{"compound": "Ca2Ir3CuSn4", "space_group": "P-4m2, tetragonal", "method": "r²SCAN", "states at the Fermi level per eV per atom of its element (Ca 3d)": 0.43, "states at the Fermi level per eV per atom of its element (Ir 5d)": 0.65, "states at the Fermi level per eV per atom of its element (Cu 3d)": 0.11, "states at the Fermi level per eV per atom of its element (Sn 5s)": 0.050, "states at the Fermi level per eV per atom of its element (Sn 5p)": 0.46}